{"formula": "tetragonal YOF", "case": "(100) surface, top layer a half layer of YOF, then YOF", "xc": "r2SCAN", "outward relaxation of surface O atoms relative to the slab center [Å]": -0.06, "outward relaxation of surface Y atoms relative to the slab center [Å]": -0.25, "outward relaxation of surface F atoms relative to the slab center [Å]": -0.10}
{"formula": "Ca2NF", "sg": "Fd-3m", "case": "(100) surface, top layer Ca, then NF", "xc": "r2SCAN", "outward relaxation of surface Ca atoms relative to the slab center [Å]": -0.07}
{"formula": "CdC12N2H10Br2", "sg": "P-1", "case": "(1-11) surface, ending in 2 H over CdC12N2H6Br2", "xc": "r2SCAN+rVV10", "outward relaxation of surface H atoms relative to the slab center [Å]": 0.00}
{"formula": "Zn2GeAs4", "sg": "Pnma", "case": "(100) surface, top layer As, then Zn2GeAs", "xc": "r2SCAN", "outward relaxation of surface As atoms relative to the slab center [Å]": 0.05}
{"formula": "Pt2NiGe", "sg": "Fmmm", "case": "(111) surface, top layer Ni, then PtGe", "xc": "r2SCAN", "outward relaxation of surface Ni atoms relative to the slab center [Å]": -0.15}
{"formula": "HfAu2", "sg": "I4/mmm", "case": "(101) surface, top layer Au, then Hf", "xc": "r2SCAN", "outward relaxation of surface Au atoms relative to the slab center [Å]": -0.02}
{"formula": "Hg2SnS2Br2", "sg": "P21/c", "case": "(100) surface, top layer Br, then Hg", "xc": "r2SCAN+rVV10", "outward relaxation of surface Br atoms relative to the slab center [Å]": -0.06}
{"formula": "steedeite (NaMn2H2Si3BO11)", "case": "(001) surface, top layer H (out of NaH), then O, B, O, HO, O, O, Na (out of NaH), Si, Si and O", "xc": "r2SCAN+U", "outward relaxation of surface H atoms relative to the slab center [Å]": 0.12}
{"formula": "antifluorite Li2Se", "case": "(111) surface, top layer Li, then Se", "xc": "r2SCAN", "outward relaxation of surface Li atoms relative to the slab center [Å]": -0.17}
{"formula": "LaPdIn4", "sg": "Cmcm", "case": "(100) surface, top layer LaPdIn4, then LaPdIn4", "xc": "r2SCAN", "outward relaxation of surface La atoms relative to the slab center [Å]": -0.08, "outward relaxation of surface Pd atoms relative to the slab center [Å]": -0.17}
{"formula": "LaCoAl4", "sg": "Pmma", "case": "(100) surface, ending in half a plane of Al over Al and LaCoAl", "xc": "r2SCAN", "outward relaxation of surface Al atoms relative to the slab center [Å]": -0.12}
{"formula": "Ho2In", "sg": "P63/mmc", "case": "(0001) surface, ending in half a plane of Ho over HoIn", "xc": "r2SCAN", "outward relaxation of surface Ho atoms relative to the slab center [Å]": -0.14}